Within DFT (PBE), chromium(II) selenide [Fm-3m, no. 225] (at 3 GPa) is found to have a magnetic moment of 1.9 μB/atom.